Simulation summary

NbNiAl<sub>2</sub> in I-4m2 was studied in LDA, where its DOS within ~0.2 eV of E<sub>F</sub> equals 0.855 states/eV per atom and its average band velocity magnitude at E<sub>F</sub> equals 2.923 10⁵ m/s.

The (11-20) surface of InGaAs2 in R-3m (7.7 Å film) was studied in HSE06, where its DOS within ~0.2 eV of E<sub>F</sub> equals 0.179 states/eV per atom.

Within MVS, Ca<sub>2</sub>RhAl (11-20) in R3m (thickness t = 6.3 Å) (remark: doubtful) is found to have a DOS within ~0.2 eV of E<sub>F</sub> of 0.783 states/eV per atom.

Sr<sub>4</sub>Sb<sub>2</sub>N (100) in I4/mmm (thickness t = 5.0 Å) was studied in r2SCAN (remark: doubtful), where its DOS within ~0.2 eV of E<sub>F</sub> equals 0.952 states/eV per atom.

Within r2SCAN, Mo<sub>2</sub>RhNi (110) in Pmmm (thickness t = 11.0 Å) is found to have a DOS within ~0.2 eV of E<sub>F</sub> of 0.992 states/eV per atom.

BaTaSe<sub>3</sub> (10-10) in P6<sub>3</sub>/mmc (thickness t = 12.3 Å) was studied in vdW-DF-cx, where its DOS within ~0.2 eV of E<sub>F</sub> equals 0.322 states/eV per atom.

Hf<sub>3</sub>Ir<sub>2</sub>CuAl<sub>3</sub> (10-10) in P-62m (thickness t = 18.6 Å) was studied in v2-sregTM, where its DOS within ~0.2 eV of E<sub>F</sub> equals 0.512 states/eV per atom.

Within r²SCAN+SOC, Hf<sub>5</sub>NbRh<sub>4</sub> (110) in P4/mmm (thickness t = 9.3 Å) is found to have a DOS within ~0.2 eV of E<sub>F</sub> of 0.729 states/eV per atom.

Within r²SCAN+SOC, Mg<sub>2</sub>GaGe (010) in P2<sub>1</sub>/m (thickness t = 6.0 Å) is found to have a DOS within ~0.2 eV of E<sub>F</sub> of 0.295 states/eV per atom.

Mn<sub>3</sub>Ni in P6<sub>3</sub>/mmc was studied in HSE06, where its DOS within ~0.2 eV of E<sub>F</sub> equals 0.347 states/eV per atom.

Ti<sub>3</sub>TaRu<sub>2</sub> (110) in P4/mmm (thickness t = 8.6 Å) was studied in r2SCAN, where its DOS within ~0.2 eV of E<sub>F</sub> equals 0.713 states/eV per atom.

The (010) surface of LiAg3Ru2O6 in C2/m (4.4 Å film) was studied in BEEF-vdW, where its DOS within ~0.2 eV of E<sub>F</sub> equals 0.196 states/eV per atom, its spin polarisation in the vicinity of the Fermi level equals 63.83 % and its largest single-site spin moment (m<sub>max</sub>) equals 0.536 Bohr magnetons.

Within PBEsol, Pt<sub>4</sub>ZnAl<sub>3</sub> (100) in I4/mmm (thickness t = 6.0 Å) is found to have a DOS within ~0.2 eV of E<sub>F</sub> of 0.436 states/eV per atom.

Within r²SCAN+D3(BJ), a two-dimensional (2D) nanosheet of ZrSnSe<sub>4</sub> in C2/m (2L) is found to have a DOS within ~0.2 eV of E<sub>F</sub> of 0.163 states/eV per atom.

Within r2SCAN, Cr<sub>2</sub>ZrS<sub>4</sub> (001) in C2/m (thickness t = 10.8 Å) is found to have a DOS within ~0.2 eV of E<sub>F</sub> of 0.450 states/eV per atom, a spin polarisation in the vicinity of the Fermi level of 44.19 % and a largest single-site spin moment (m<sub>max</sub>) of 3.190 Bohr magnetons.

Within LDA, ZrPd<sub>2</sub>In (110) in P4/mmm (thickness t = 4.8 Å) is found to have a DOS within ~0.2 eV of E<sub>F</sub> of 0.892 states/eV per atom.

Within mBEEF, NiAs-type NbS in P6<sub>3</sub>/mmc is found to have a DOS within ~0.2 eV of E<sub>F</sub> of 0.646 states/eV per atom and an average band velocity magnitude at E<sub>F</sub> of 5.717 10⁵ m/s.

Within HSE06, PtNi<sub>3</sub> in I4/mmm is found to have a DOS within ~0.2 eV of E<sub>F</sub> of 0.402 states/eV per atom, a spin polarisation in the vicinity of the Fermi level of -55.03 % and a largest single-site spin moment (m<sub>max</sub>) of 1.115 Bohr magnetons.

The (110) surface of Au5Cu3 in P4/mmm (6.0 Å film) was studied in HSE06 (remark: doubtful), where its DOS within ~0.2 eV of E<sub>F</sub> equals 0.265 states/eV per atom.

Within r2SCAN, a (10-10) thin film of Y<sub>2</sub>Pt<sub>4</sub>InAl (roughly 8 Å in thickness, outermost Pt sites occupied by Ag) is found to have a DOS within ~0.2 eV of E<sub>F</sub> of 0.535 states/eV per atom.

Within PBEsol, BaScZn2 in P4/mmm is found to have a DOS within ~0.2 eV of E<sub>F</sub> of 0.748 states/eV per atom and an average band velocity magnitude at E<sub>F</sub> of 4.165 10⁵ m/s.

Ba4Au3 in P-1 was studied in r²SCAN+SOC, where its DOS within ~0.2 eV of E<sub>F</sub> equals 0.711 states/eV per atom.

SrNi<sub>2</sub>In<sub>2</sub> in C2/m was studied in LDA, where its DOS within ~0.2 eV of E<sub>F</sub> equals 0.658 states/eV per atom.

CrMo<sub>2</sub>CN<sub>2</sub> in P-6m2 was studied in mBEEF, where its DOS within ~0.2 eV of E<sub>F</sub> equals 0.581 states/eV per atom.